We ran ωB97M-V//ωB97X-D3(BJ) on gaseous OsBr4 (name: osmium tetrabromide) (remark: a ground state's spin is unsure) and found that its quintet-state electronic energy relative to the singlet state is 0.05 eV and its ΔE(singlet → triplet) excluding zero-point energy is 0.27 eV.
When gaseous Mn(EtCp)2⁻ (singlet, anion of: bis(ethylcyclopentadienyl)manganese) is calculated with r²SCAN-D4//ωB97X-D3(BJ), the quintet-state electronic energy relative to the singlet state is 0.89 eV.
When gaseous CoH2F (name: fluorodihydridocobalt) is calculated with ωB97M-V//ωB97X-D3(BJ) (remark: a ground state's spin is unsure; a species has a lower, rearranged form), the quintet-state electronic energy relative to the singlet state is 0.11 eV.
We ran B2GP-PLYP-D3(BJ)//ωB97X-D3(BJ) on gaseous MnBr(CO)3 (name: bromotricarbonylmanganese) and found that its quintet-state electronic energy relative to the singlet state is 1.37 eV and its ΔE(singlet → triplet) excluding zero-point energy is 1.18 eV.
We ran PBE0-D3(BJ)//ωB97X-D3(BJ) on gaseous RuO(OH)⁻ (singlet, anion of: hydroxooxoruthenium) (remark: a ground state's spin is unsure) and found that its quintet-state electronic energy relative to the singlet state is -0.03 eV and its ΔE(singlet → triplet) excluding zero-point energy is 0.04 eV.
When gaseous RuOI⁺ (singlet, cation of: iodooxoruthenium) is calculated with r²SCAN-D4//ωB97X-D3(BJ) (remark: a ground state's spin is unsure), the quintet-state electronic energy relative to the singlet state is -0.09 eV.